DFT results

Calculations on a neutral zinc-on-palladium antisite defect (site 2 of 4) in Ta2Pd9Zn (P4/mmm, #123) (24 atoms per supercell) with r2SCAN yield an average outward relaxation of the first-neighbor shell around the defect of 0.002 Å and a largest displacement magnitude among host-lattice atoms of 0.050 Å.
Calculations on the (010) surface of LaInPo2 (Amm2, #38) (8.9 Å thin film) with HISS+SOC yield a computed band gap of 0.93 eV.
With PET-MAD-S 1.6 (machine-learned potential), we obtain for HgIn4P4S (R3m, #160) (remark: without LO-TO splitting) a highest Γ-point phonon frequency of 342 cm⁻¹.
Calculations on the (110) surface of CaLa5 (P4/mmm, #123) (7.7 Å thin film) with HSEsol yield a work function φ of 2.86 eV.